We ran CHGNet 0.3.0+D3(BJ) (machine-learned potential) on nantokite (ClCu) (+1.5% biaxial strain in the (110) plane, other dimensions held) and found that its lowest Γ-point phonon frequency excluding acoustic modes (imaginary reported as negative) is 93.45 cm^-1.

When La2RuAlO6 (space group R-3) is calculated with DFT (PBEsol), the lattice parameter a is 5.533 angstrom, the unit cell dimension c is 13.01 angstrom, the density is 7.246 g/cc, the average distance from each atom to its closest neighbor is 2.012 angstrom, the shortest O–X distance (X in the first shell) is 1.895 angstrom and the distance from oxygen to the furthest atom in its first coordination sphere is 2.032 angstrom.

When a freestanding sheet of ordered Hf0.5Ti0.5Se2 is calculated with r2SCAN meta-GGA, the ionization potential is 5.63 eV.

We ran PBE+U on Ag2CoCrF7 (space group Imma, #74) and found that its largest single-site spin moment (m_max) is 2.940 μ_B.

When BiCdClO2 (space group Cmcm, #63) is calculated with DFT-LDA, the density is 7.646 g/cc, the average distance from each atom to its closest neighbor is 2.401 angstrom, the lattice parameter a is 5.562 angstrom, the unit cell dimension b is 11.20 angstrom, the unit cell dimension c is 5.423 angstrom and the avg. NN distance at the Cd site (4 neighbors) is 2.212 angstrom.

When NbSSe (space group P-6m2, #187) is calculated with PBE+D3(BJ), the V/N is 19.9 A^3/atom.

We ran DFT (PBE) on IrMoSi (space group F-43m, #216) and found that its VRH Poisson's ratio is 0.363, its polycrystalline P-wave velocity is 5.420 km s⁻¹, its isotropic aggregate VS is 2.514 km s⁻¹ and its θD from elastic constants is 329.6 K.

When Al2As3In4Sb3 (space group Pmm2, #25) is calculated with DFT (PBEsol), the formation energy per atom is -0.15 eV per atom.

We ran AM05 on N3TaTiW (space group P-62m, #189) and found that its electronic density of states near the Fermi level (within about 0.4 eV) is 0.155 states/eV per atom.

When 1T-PtSe2 (space group P-3m1, #164) is calculated with PBE+D3(BJ), the electronic density of states near the Fermi level (within about 0.2 eV) is 0.239 states/eV per atom, the G_VRH is 43.52 GPa, the VRH-averaged elastic modulus E is 108.1 GPa, the C11 is 192.4 GPa, the C12 is 62.01 GPa and the C13 is 42.59 GPa.

When ordered HgS0.25Se0.25Te0.5 (space group Pm, #6) is calculated with DFT (PBE), the density is 7.388 g/cc, the average distance from each atom to its closest neighbor is 2.697 angstrom, the lattice parameter a is 7.837 angstrom, the unit cell dimension b is 4.531 angstrom, the unit cell dimension c is 7.840 angstrom and the conventional unit-cell parameter β is 109.4 deg.

When alpha-BeCl2 (-2% biaxial strain in the (100) plane) is calculated with rVV10, the lowest Γ-point phonon frequency excluding acoustic modes (imaginary reported as negative) is 76.01 cm^-1.